We ran PET-OMAD-S (machine-learned potential) on a Ta atom occupying a Sn lattice site in Cu3Sn intermetallic in P6_3/mmc (on 1 of 6 sublattice sites) and found that its substitutional energy is 1.2 eV.
When BaCaIrZn6 intermetallic in P3m1 is calculated with HSE06 hybrid DFT, the formation energy per atom is -0.2 eV atom⁻¹.
We ran SevenNet-0 (machine-learned potential) on the (110) surface of scandium nickel antimonide (ScNi2Sb) in Fm-3m (6.5 Å thin film) and found that its specific surface energy is 0.6 J/m2.
When Sr substituting for Ca in CaNi3Si2 in P6/mmm (1 in 6) is calculated with DFT-LDA, the electronic density of states near the Fermi level (within about 0.4 eV) is 0.559 states/eV per atom.
We ran HSE06 hybrid DFT on neutral vanadium on the Ca site in calcium vanadium oxide (Ca2VO3) in Immm (36-site supercell) and found that its average outward relaxation of the first-neighbor shell around the defect is -0.090 angstrom and its max. displacement of host atoms is 0.093 angstrom.
When hafnium nickel silicide (HfNi2Si2) in P4/nmm is calculated with HSE06 hybrid DFT, the electronic density of states near the Fermi level (within about 0.4 eV) is 0.315 states/eV per atom.
We ran HSE06 hybrid DFT on the (110) surface of TiRh5Ga4 intermetallic in P4/mmm (8.3 Å thin film) (remark: doubtful: it includes the strain energy of another functional's geometry) and found that its specific surface energy is 1.6 J/m2.
We ran HISS on dysprosium copper silicide (DyCu2Si2) in I4/mmm and found that its calculated energy band gap is 0.0 eV.
When Mo3Ag intermetallic in Cmmm is calculated with DFT (PBEsol), the volume is 16 Å³/atom.
When CdGa4P4S in Cm is calculated with GAM, the harmonic mean of the directional hole effective masses is 0.303 m₀.
We ran r2SCAN meta-GGA on RuRh4Ni in Pm and found that its volume is 13 Å³/atom.
When the (100) surface of Zr3CoGe2 in Pnma (5.3 Å film) is calculated with MACE-MPA-0 (machine-learned potential), the specific surface energy is 1.7 J/m2.